ωB97M-V/SMD//B3LYP-D4 predicts that the aqueous cleavage of the Al-O bond of Al(OH)2(H2O)-OAl(OH)2(H2O) (a cluster model of Al2O3) by oxalic acid (3 further explicit waters, etchant at 1 mol/L, a path on which the metal first binds the new group) (remark: this method missed its lab check; includes the metal's uptake of water; the metal may hold too few waters; forms with a further bridge, which can be much lower, were left out) has a G(reactant complex) − G(separated reactants) at 25 °C of -5.4 kJ mol⁻¹, a free energy of activation from the separated reactants to the first transition state at 25 °C (Al–O bond formation with 2 hydrogen transfers) of 13.3 kJ mol⁻¹, a free-energy difference at 25 °C (first intermediate, with the bond intact and a non-water entering group attached to the metal, minus separated reactants) of -39.1 kJ mol⁻¹, a Gibbs energy of the 2nd intermediate with respect to the infinitely separated reactants at 25 °C (bond retained, new group other than water coordinated to the metal) of -107.0 kJ mol⁻¹, a ΔG‡ for Al-O bond cleavage via TS3 measured from the separated reactants at 25 °C of -28.3 kJ mol⁻¹ and a Gibbs energy ΔG of the post-reactive complex relative to the reactants at infinite separation (25 °C) of -62.3 kJ mol⁻¹. r2SCAN meta-GGA predicts that Gd- and Ta-codoped o-ZrO2 (Pca2₁), Gd at 3.12% and Ta at 3.12% of the cation sublattice (zero stress, single Zr30GdTaO64 SQS, single domain, axis 1 ∥ long axis, axis 3 ∥ P (fluorite reference)) (remark: not checked against measurements) has an elastic constant C11 of 341 GPa, an elastic constant C22 of 382 GPa, an elastic constant C33 of 373 GPa, an elastic constant C23 of 125 GPa, an elastic constant C13 of 99 GPa and an elastic constant C12 of 131 GPa. CCSD(T)//ωB97X-D3(BJ) gives the gas-phase dissociation InMe(NH2) → InMe + NH2 (remark: not checked against measurements) a bond strength (BDE, 0 K) of 1.59 eV. PBEsol (partly with r²SCAN force constants) + T-matrix and Boltzmann transport gives V on In's site in zinc-blende InP (F-43m) (neutral, 2 unpaired electrons, 1e20 defects/cm³) (remark: the same calculation in r2SCAN missed its lab check; leaves out scattering by the defect's spin or reorientation) a mean phonon scattering rate at 0.5 THz due solely to defect-induced IFC changes of 0.021 ns⁻¹, a mean phonon scattering rate at 1 THz due solely to defect-induced IFC changes of 0.68 ns⁻¹, a mean phonon scattering rate at 1.5 THz due solely to defect-induced IFC changes of 8.7 ns⁻¹, a mean phonon scattering rate at 2 THz due solely to defect-induced IFC changes of 37 ns⁻¹ and a mean phonon scattering rate at 3 THz due solely to defect-induced IFC changes of 1.9 ns⁻¹. harmonic transition-state theory on rev-vdW-DF2 predicts that the reaction CH3CH2OH* → CH3CH2O* + H* on Ir(111) (remark: this method missed its lab check on barriers) has a log10 of the forward rate constant in s⁻¹ at 200 °C of 7.0, a log10 of the forward rate constant in s⁻¹ at 300 °C of 7.9, a log10 of the forward rate constant in s⁻¹ at 400 °C of 8.6, a base-10 logarithm of the per-site reverse rate constant in s⁻¹ at 300 °C and unit coverages of 8.1 and a log10 of the reaction probability per incident gas molecule at 300 °C of -2.2. PBE0-D3(BJ)//ωB97X-D3(BJ) predicts that the gas-phase dissociation SiMe3(NH2) → SiMe3 + NH2 (remark: not checked against measurements) has a bond strength (BDE, 0 K) of 4.44 eV. r2SCAN meta-GGA predicts that C on O's site next to interstitial H in alpha-Al2O3 (R-3c) (charge -1) (remark: such values missed their lab check, which had only other elements) has an initial-state Al 2p core-level binding energy shift relative to the pristine crystal for an atom 1.8 Å from the defect center of -1.13 eV, an initial-state Al 2p core-level binding energy shift relative to the pristine crystal for an atom 1.9 Å from the defect center of -1.02 eV, an initial-state Al 2p core-level binding energy shift relative to the pristine crystal for an atom 2.0 Å from the defect center of -1.39 eV, an initial-state Al 2p core-level binding energy shift relative to the pristine crystal for an atom 2.3 Å from the defect center of -1.06 eV, an initial-state Al 2p ΔBE referenced to the defect-free host (1 atom, distance to defect center 2.9 Å, algebraic minimum over 2 nonequivalent sites at that distance) of -0.36 eV and an initial-state Al 2p core-level binding energy shift relative to the pristine crystal for an atom 2.9 Å from the defect center (higher value of 2 inequivalent site types at that distance) of -0.30 eV. r2SCAN meta-GGA gives F_i in low-density a-InGaZnO4 (ρ = 5.24 g/cm³) (fluoride site at q = -1, F–Zn bond lengths 2.00 and 2.03 Å, Fermi level at the CBM, referenced to ½F2) (remark: a learned potential made the glass; not checked against measurements; one site in one model) a ΔEf (charge -1) of -3.30 eV.